According to EAM (force field), Cu2NiCo [R-3m, #166] has an atomic volume of 11.4 Å³/atom.

According to PET-OMAD-S (machine-learned potential), delafossite RhCuO2 [R-3m, #166] has a minimum optical phonon frequency ω_min at the Γ point (imaginary modes negative) of 127.6 1/cm.

At the LDA level, Mo6BC3 [Amm2, #38] shows an atomic volume of 10.7 Å³/atom.

According to LDA, Ga3PdSr [Cmcm, #63] (+3% strain applied along the [100] axis) has a theoretical bandgap energy of 0.00 eV.